First-principles data

| Compound | Symmetry | Theory | Result |
|---|---|---|---|
| Cr3(P2O7)2 | P21/c | r2SCAN+U | magnetization 0.47 T; spin polarization at EF 100 % |
| K2Au2SnS4 | P-1, triclinic | r2SCAN+rVV10 | mh* (9° from a*) 0.70 m₀; hole effective mass at 8° from the b axis 1.5 m₀; effective hole mass along a direction tilted 9° from the normal to the a–b plane 2.3 m₀ |
| Rb2PdVS4 | Fddd, orthorhombic | r2SCAN+rVV10 | ⟨V_Bader⟩(Rb) 27.8 Å3; ⟨V_Bader⟩(Pd) 20.4 Å3; ⟨V_Bader⟩(V) 9.7 Å3; ⟨V_Bader⟩(S) 30.9 Å3 |
| CsBa2SnS4Cl | I4/mcm, tetragonal | r2SCAN+rVV10 | effective mass of electrons in the (001) plane 0.84 m₀; c-axis electron effective mass 0.52 m₀ |
| ScNbMn4 | R3m, rhombohedral | r2SCAN | Bader partial charge averaged over Sc sites 1.47 e; Bader partial charge averaged over Nb sites 0.37 e; Bader partial charge averaged over Mn sites -0.46 e |
| Ni5InSb | P4/mmm | r2SCAN | unscreened plasma energy of the conduction electrons 3.08 eV; minimum unscreened plasma energy over polarizations 2.70 eV; lowest bulk plasmon energy 15.72 eV; negative of the ratio of the real to the imaginary part of the permittivity at 633 nm 0.70; solar-weighted absorptance of an optically thick sample 33 %; fraction of daylight transmitted by a 10-nm-thick film 30 % |
| CoCr2Se4 | Fd-3m | r2SCAN shifted to the HSE06 gap | α at 589 nm (direct transitions only) 39 per μm; ideal solar conversion efficiency of a 0.5 micron thick PV cell without phonon-assisted absorption 14.5 % |
| Na4WO2N2 | P-1, triclinic | r2SCAN + spin-orbit coupling | spin splitting ΔEVB 0.00 meV; linear spin-splitting coefficient for holes 0.00 eV Å; spin splitting ΔCB 0.00 meV; k-linear conduction-band spin-splitting coefficient 0.00 eV Å |